Formula & Case & Theory & Remark & Result \\
\hline
asymmetric 52.2° grain boundary (5 -11 3)/(-5 -9 7) (Σ31) in fluorite NiSi2 & - & r2SCAN + Landauer transport & this method missed its lab check on pure metals' clean boundaries & specific resistance 3.77 fΩ m²; mean electron reflection probability (incident from the (5 -11 3) grain) 67.0 %; mean electron reflection probability (incident from the (-5 -9 7) grain) 68.3 %; Landauer conductance per area 0.1795 ×10¹⁵ S/m² \\
the (110) twin boundary in C54 TiSi2 & with a the shortest axis and c the longest & r2SCAN + Landauer transport & this method missed its lab check on pure metals' clean boundaries; a lower structure may exist & specific resistance 1.83 fΩ m²; mean electron reflection probability 54.5 %; Landauer conductance per area 0.2982 ×10¹⁵ S/m² \\
Σ3 (110) twist grain boundary in rock-salt TiN & - & r2SCAN + Landauer transport & this method missed its lab check on pure metals' clean boundaries; may not be converged & specific resistance 2.80 fΩ m²; mean electron reflection probability 77.9 %; Landauer conductance per area 0.2785 ×10¹⁵ S/m² \\
BCC Mo(110)/BCC Mo(110) contact with a cubic (B1) ZrN(001) interlayer 4 atomic layers thick & lowest layer named first, shared in-plane supercell holding 6:4:6 surface cells, peak strain 2%, angle between close-packed rows across the lower interface 11°, across the upper 11° & LAK + Landauer transport & the same calculation in r2SCAN missed its lab check on sharp joins of pure metals; an idealized interface & specific resistance 2.41 fΩ m²; mean electron reflection probability 72.9 %; Landauer conductance per area 0.3029 ×10¹⁵ S/m² \\
C11b MoSi2(110) / about 5 Å of melt-quenched TaN / C11b MoSi2(110) junction & 3 small samples computed, value for the lowest in energy, bottom layer written first and top layer last, close-packed atomic rows parallel & PBEsol + Landauer transport & the same calculation in r2SCAN missed its lab check on sharp joins of pure metals; a learned potential made the glass; sensitive to the cell, as the crystal has few channels & specific resistance 22.1 fΩ m²; mean electron reflection probability 73.0 %; Landauer conductance per area 0.03301 ×10¹⁵ S/m² \\
Ru-on-Al point defect in the 52.2° asymmetric (3 -4 0)//(2 -11 10) Σ75 grain boundary of RuAl (CsCl structure) & 1.5 antisites per square nanometer, most stable of the structures examined & r2SCAN + Landauer transport & this method missed its lab check on pure metals' clean boundaries; without spin, though a magnetic state lies lower & specific resistance 1.37 fΩ m²; mean electron reflection probability (incident from the (3 -4 0) grain) 65.0 %; mean electron reflection probability (incident from the (2 -11 10) grain) 65.1 %; Landauer conductance per area 0.4756 ×10¹⁵ S/m² \\
the asymmetric 35.4° grain boundary (1 -4 1)/(-11 -4 5) (Σ27) in fcc Ir & - & LAK + Landauer transport & the same calculation in r2SCAN missed its lab check; a form of nearly equal energy has another resistance & specific resistance 0.649 fΩ m²; mean electron reflection probability (incident from the (1 -4 1) grain) 56.9 %; mean electron reflection probability (incident from the (-11 -4 5) grain) 56.1 %; Landauer conductance per area 0.8707 ×10¹⁵ S/m² \\
Σ3 (112)[1-10] symmetric tilt grain boundary (coherent twin) in bcc W & - & LAK + Landauer transport & the same calculation in r2SCAN missed its lab check & specific resistance 1.10 fΩ m²; mean electron reflection probability 44.5 %; Landauer conductance per area 0.4057 ×10¹⁵ S/m² \\
asymmetric grain boundary in FeB-type TiSi with boundary planes (-3 -4 1) and (1 2 -1) and a misorientation angle of 88° & - & PBEsol + Landauer transport & the same calculation in r2SCAN missed its lab check on pure metals' clean boundaries; a form of nearly equal energy has another resistance; may not be converged & specific resistance 5.77 fΩ m²; mean electron reflection probability 59.4 %; Landauer conductance per area 0.1030 ×10¹⁵ S/m² \\
fcc Rh(111) leads across roughly 5 Å of liquid-quenched TiN & lowest-energy configuration among 3 small samples, ordered bottom → top, parallel close-packed directions, leads aligned to each other & LAK + Landauer transport & the same calculation in r2SCAN missed its lab check on sharp joins of pure metals; a learned potential made the glass; the film has reacted with the leads & specific resistance 3.54 fΩ m²; mean electron reflection probability 88.8 %; Landauer conductance per area 0.2510 ×10¹⁵ S/m² \\
asymmetric 46.4° grain boundary (12 -11 5)/(16 -3 -5) (Σ29) in CsCl-type NiAl & - & LAK + Landauer transport & the same calculation in r2SCAN missed its lab check on pure metals' clean boundaries & specific resistance 0.707 fΩ m²; mean electron reflection probability (incident from the (12 -11 5) grain) 43.6 %; mean electron reflection probability (incident from the (16 -3 -5) grain) 40.5 %; Landauer conductance per area 0.5945 ×10¹⁵ S/m² \\
asymmetric 21.8° grain boundary (1 -5 3)/(1 -17 5) (Σ21) in CsCl-type IrAl & - & r2SCAN + Landauer transport & this method missed its lab check on pure metals' clean boundaries; may not be converged & specific resistance 6.32 fΩ m²; mean electron reflection probability (incident from the (1 -5 3) grain) 66.2 %; mean electron reflection probability (incident from the (1 -17 5) grain) 66.8 %; Landauer conductance per area 0.1053 ×10¹⁵ S/m² \\